orthorhombic GaPt4Sr2Zn3 [C222], gold incorporated on the zinc sublattice (4-fold site), 1 in 9
functional: r2SCAN
N(E) within ~0.4 eV of EF: 0.307 states/eV per atom

monoclinic GeSiTi [P2/c], (001) surface, 8.4 Å film
functional: PET-MAD-S 1.6 (machine-learned potential)
surface energy: 1.72 J/m²

orthorhombic Cr3Ta4 [Cmmm], tungsten incorporated on the tantalum sublattice (15-fold site), 1 in 16
functional: PET-OMAD-S (machine-learned potential)
ΔE_sub: 0.32 eV

YMn4Si2 [Cmmm], (100) surface, 9.6 Å film
functional: HISS
N(E) within ~0.2 eV of EF: 0.275 states/eV per atom

HfNb2P [Cmcm], (010) surface, 4.9 Å film
functional: PBEsol
remark: doubtful
N(E) within ~0.2 eV of EF: 1.060 states/eV per atom

monoclinic GaInLa4Rh4 [C2/m]
functional: PBEsol
average volume per atom: 21.9 A^3/atom

triclinic Ge4Si5Sn3 [P1], neutral germanium vacancy (site 1 of 4), 24-atom cell
functional: r2SCAN
average outward displacement of the defect's nearest neighbors: -0.594 Å
maximum change in position of a host atom: 1.935 Å

rhombohedral K4Sb2Zn [R-3m], (11-20) surface, 14.8 Å film
functional: r2SCAN
calculated minimum direct energy gap: 0.882 eV

monoclinic Cr3Ga4 [C2/m], antimony incorporated on the chromium sublattice (next to 5 Cr and 7 Ga), 1 in 18
functional: r2SCAN
remark: doubtful: the cells may be in different spin or electronic states, so their differences needn't come from the stated change
a-axis lattice constant: 10.77 Å
lattice constant b: 8.156 Å
lattice parameter c: 8.203 Å
avg. dopant–NN distance (12 neighbors): 2.972 Å
relative variation of the volume per atom: 18.21 %

Al4PSb3 [R3m], neutral Sb vacancy (site 1 of 3), 32-atom cell, from the pure elements
functional: PET-OMat-S (machine-learned potential)
E_f: 3.06 eV

tetragonal As2ScTi3 [I4mm]
functional: r2SCAN
N(E) within ~0.4 eV of EF: 0.783 states/eV per atom

hexagonal IrSb [P63/mmc], (11-20) surface, 6.0 Å film
functional: HSE06
remark: doubtful: it includes the strain energy of another functional's geometry
surface energy: 1.37 J/m²

trigonal Ba2F6Mg [P-3m1]
functional: r2SCAN+SOC
calculated Eg: 8.17 eV

orthorhombic CSiW2 [Pmm2]
functional: r2SCAN-L
remark: doubtful: it relaxed to a cell whose proportions differ from the given one's by over 8%
average volume per atom: 13.1 A^3/atom

orthorhombic AgCa2In [Pmma]
functional: SevenNet-0 (machine-learned potential)
average volume per atom: 27.4 A^3/atom

Ag2HfZr, (110)-cut slab, about 7 Å thick, with Nb for the outermost Zr
functional: r2SCAN
N(E) within ~0.2 eV of EF: 0.666 states/eV per atom

monoclinic NbRh [P21/m]
functional: r2SCAN
shortest interatomic distance: 2.612 Å

tetragonal Al3Ni2Ta [P4/mmm], (110) surface, 6.1 Å film
functional: vdW-DF3-opt2
remark: doubtful: it includes the strain energy of another functional's geometry
surface energy: 2.08 J/m²

trigonal Au6CdMg9 [P-31m], far pair
functional: PBEsol
N(E) within ~0.4 eV of EF: 0.322 states/eV per atom
E(pair) − E(isolated defects): -0.016 eV

orthorhombic STe3Zn4 [Amm2], selenium incorporated on the tellurium sublattice (site 1 of 2), 1 in 12
functional: r2SCAN
a-axis lattice constant: 4.185 Å
lattice constant b: 8.365 Å
lattice parameter c: 11.81 Å
avg. dopant–NN distance (4 neighbors): 2.488 Å
relative variation of the volume per atom: -1.409 %

minium (O4Pb3), calcium incorporated on the lead sublattice (3-fold site), 1 in 12
functional: HSE06
remark: doubtful: it includes the strain energy of another functional's geometry
ΔE_sub: -2.48 eV

monoclinic Al3Nb2 [C2/m], (100) surface, 10.4 Å film
functional: LDA
N(E) within ~0.2 eV of EF: 0.562 states/eV per atom

HNiOCl [P63mc], (11-20) surface, 8.3 Å film
functional: HISS
calculated Eg: 5.14 eV

tetragonal NbRu2Ti [P4/mmm]
functional: PBEsol
bulk modulus B0: 244 GPa